Calculated properties

DFT (r2SCAN) predicts that La2NiRhGe4 in Amm2 has a real part of the dielectric function at 633 nm of 0.74 and an absorptive part ε_2 of the complex permittivity for 633 nm light of 15. DFT (r2SCAN) predicts that Y2PtSn in P21/m has a single-crystal elastic constant C44 of 59.0 GPa, a single-crystal elastic constant C55 of 37.4 GPa, a single-crystal elastic constant C66 of 57.5 GPa, a single-crystal elastic constant C15 of 13.5 GPa, a single-crystal elastic constant C25 of -4.1 GPa and a single-crystal elastic constant C35 of -6.6 GPa. DFT (r2SCAN) gives Na5YbTaP4 in Cc a mean atomic volume of 23.7 A^3/atom. DFT (r2SCAN) predicts that YNi4Pd8 in I4/mmm has a bare plasma frequency ω_pl of 3.82 eV, a square root of the mean-square Fermi velocity of 3.35 ×10⁵ m/s, a resistivity–mean free path product (ρλ) of 14.0 ×10⁻¹⁶ Ω m², a smallest principal plasma frequency of 3.53 eV, a largest principal plasma frequency of 4.35 eV and a ρλ product along the best axis of 10.1 ×10⁻¹⁶ Ω m².